Computed values

formula  system  functional  remark  trap level E<sub>t</sub>(+3/+2) above E<sub>V</sub> of monoclinic HfO<sub>2</sub> [eV]  trap level E<sub>t</sub>(+2/+1) above E<sub>V</sub> of monoclinic HfO<sub>2</sub> [eV]
oxygen vacancy with an added nitrogen atom near the interface of monoclinic HfO<sub>2</sub>(001) deposited on amorphous SiO<sub>2</sub>  distance to interface 2 = 0.8 Å, in m-HfO<sub>2</sub>  HISS  one site in one model; includes a wider rearrangement of the stack; the same calculation in HSE06 missed its lab check  2.37  3.06